Simulation summary

formula  system  theory  remark  result
isolated system of one neutral sulfur atom and one neutral tantalum atom  lowest-energy state found, classical scattering from the repulsive branch, as a function of c.m. collision energy  scalar-relativistic PBE0  not checked against measurements  momentum-transfer cross section (at 100 eV) 4.03 Å²; momentum-transfer cross section (at 300 eV) 2.50 Å²; momentum-transfer cross section (at 1000 eV) 1.32 Å²; momentum-transfer cross section (at 3000 eV) 0.677 Å²
splitting of surface-bound SiCl$_{3}$OC(CH$_{3}$)(CHC(CH$_{3}$)(O)) into surface-bound SiCl$_{2}$OC(CH$_{3}$)(CHC(CH$_{3}$)(O)) and one Cl adatom on the CsCl-type RuSi(110) slab terminated by Ru and Si  -  harmonic transition-state theory on r2SCAN+rVV10//rev-vdW-DF2  the same calculation in rev-vdW-DF2 missed its lab check on barriers  log10 of the backward rate constant in s⁻¹ (300 °C, per site at unit coverages) -4.1; log10 of the reaction probability per collision from the gas (300 °C) -3.3
isolated system of one neutral cobalt atom and one neutral tellurium atom  lowest-energy state found, classical scattering from the repulsive branch, as a function of c.m. collision energy  scalar-relativistic LDA  not checked against measurements  momentum-transfer cross section (at 100 eV) 4.29 Å²; momentum-transfer cross section (at 300 eV) 2.76 Å²; momentum-transfer cross section (at 1000 eV) 1.50 Å²; momentum-transfer cross section (at 3000 eV) 0.798 Å²
zinc blende Si$_{0.5}$Ge$_{0.5}$  substitutional Ni on the Si site, alloy with ordered site occupancy, spin-only moment 1 μ_B at charge state +1, 2 μ_B at charge state 0  HISS + one-dimensional multiphonon theory with HSE06 coupling  the same atoms are lower as another defect; the spin is unsure; a real capture probably passes through an excited state; such values missed their lab check badly, and real capture can be far faster  direct multiphonon capture cross-section at 300 K (hole capture at charge 0) 8.6e-14 cm²
amorphous HfO2 with 6.7 OH per nm²  Cl atom (bonded to Al; accepting an H bond from O; one of 2 alike) of intact adsorbed AlCl3, coverage 0.84 per nm²  r2SCAN ΔSCF on r2SCAN+rVV10 geometries  its lab check passed, but had no case like this; one small patch, and a learned potential made the glass; a bond of the surface opens  core-level Cl 2p3/2 binding energy (from the vacuum level of the adsorbate-free surface, calibrated to one measured line) 204.14 eV
In-Ga-Zn oxide (amorphous, 1:1:4 metal atomic ratio)  In atom (neighbours O at 2.11, 2.11, 2.12, 2.14 and 2.17 Å; nearest metal In at 3.15 Å; 3.03 Å from the defect) at an O vacancy (charge +1; the missing O was bonded to 1 In and 2 Zn; nearest metals Zn at 1.8 Å, In at 1.9 Å, Zn at 1.9 Å, Zn at 2.9 Å and In at 3.0 Å)  r2SCAN  not checked against measurements; a learned potential made the glass; this method's Ga and In couplings were 30 to 70% too small in two measured radicals; the isotropic part lacks core polarization; this form is never the stable one in HSE06  isotropic ¹¹⁵In hyperfine coupling -22.1 MHz; principal ¹¹⁵In hyperfine value (smallest in size) -21.4 MHz; principal ¹¹⁵In hyperfine value (middle in size) -22.1 MHz; principal ¹¹⁵In hyperfine value (largest in size) -22.7 MHz
isolated Au atom on suspended defect-free single-layer h-BN, strained 2% biaxially in tension  adsorption minimum, periodically repeated 72-atom sheet  HSE06+rVV10 on r2SCAN+rVV10 geometries  -  highest filled level relative to the vacuum (on the atom's side) -5.34 eV; lowest empty level relative to the vacuum (on the atom's side) -3.48 eV
elementary step CHNC(CH₃)NC* → CNC(CH₃)NC* + H* at the Co/Si-terminated (100) surface of CoSi  -  harmonic transition-state theory on RPBE//rev-vdW-DF2  -  log10 of the forward rate constant in s⁻¹ (200 °C) 9.4; log10 of the forward rate constant in s⁻¹ (300 °C) 10.2; log10 of the forward rate constant in s⁻¹ (400 °C) 10.7; log10 of the backward rate constant in s⁻¹ (300 °C, per site at unit coverages) 8.8